crystal & space group & case & theory & electron affinity [eV] \\
\hline
monoclinic InGa2As2Sb(010) & Cm & t_film = 6.3 Å & r2SCAN+D4 & 4.6 \\
Mg5CdS6 & - & (010) slab, ~11 Å slab cut parallel to the {110} planes of the cubic parent structure & HSE12s & 3.2 \\
PbSnTe2 & - & (11-20) slab, ~9 Å slab cut parallel to the {110} planes of the cubic parent structure & HSE & 3.8 \\
Ca2LaBiO6 & R-3 & (11-20) surface, 9.0 Å film & PBEsol+D3(BJ) & 3.7 \\